{"formula": "an O vacancy with added S near the interface of amorphous SiO2 on amorphous InGaZnO4 (model 2)", "case": "1.3 Å into the amorphous InGaZnO4 from interface 2", "xc": "HISS", "remark": "one site in one model; not checked against measurements", "binding energy with respect to atomic S (positive = exothermic binding), q = 0 → 0 [eV]": 4.42, "energy required to remove the S atom to a free atom, with the Fermi level at the CBM of amorphous InGaZnO4 [eV]": 4.42}